Computed values

crystal, space group, system, method, remark, result, experiment
ordered GeS0.2Se0.6Te0.2, R3m, -, revTPSS, -, theoretical smallest valence-to-conduction band gap at the same k-point 0.601 eV, -
AlGa2P2Sb, Cm, +2% biaxial strain in the (100) plane, QSGW, -, theoretical smallest valence-to-conduction band gap at the same k-point 1.827 eV, -
MgAuGaSe3, Cm, on the lattice of MgAgGaSe3, HISS, -, theoretical smallest valence-to-conduction band gap at the same k-point 1.104 eV, -
ordered Hf0.5Zr0.5O2, I-4m2, pressurized to 10 GPa, HSE06, -, theoretical smallest valence-to-conduction band gap at the same k-point 5.812 eV, -
N2PbSi, I-42d, -, B3PW91, -, theoretical smallest valence-to-conduction band gap at the same k-point 1.953 eV, -
ordered Mg0.25Zn0.75Se0.5Te0.5, P3m1, at the lattice parameters of CdZn3Se2Te2, HSE06, -, theoretical smallest valence-to-conduction band gap at the same k-point 1.397 eV, -
beta-N4Si3, -, -, HSE06, -, theoretical smallest valence-to-conduction band gap at the same k-point 6.022 eV, "N4Si3 (c (cubic), Fd-3m): band gap 4.8 eV"
ordered Cd0.2Zn0.8Se0.2Te0.8, R3m, "(10-10) biaxial strain, ε = +2.4%", HSE06, -, theoretical smallest valence-to-conduction band gap at the same k-point 1.032 eV; energy relative to the unstrained structure 8.801 meV/atom; average in-plane stress (σxx + σyy)/2 (tensile > 0) 1.980 GPa, -
CsLi2BiBr6, R-3, -, r2SCAN, -, theoretical smallest valence-to-conduction band gap at the same k-point 3.865 eV, -
SSeSi, C2/m, "(001) biaxial strain, ε∥ = -4.5%, ε⊥ = 0", vdW-DF3-opt1, doubtful: it relaxed to a cell whose proportions differ from the given one's by over 8%, theoretical smallest valence-to-conduction band gap at the same k-point 2.065 eV, -
Al2BGaN4, I-4, pressurized to 4 GPa, M05, -, theoretical smallest valence-to-conduction band gap at the same k-point 5.185 eV, -
AgCl3Na2, Immm, -, LDA, -, theoretical smallest valence-to-conduction band gap at the same k-point 2.701 eV, -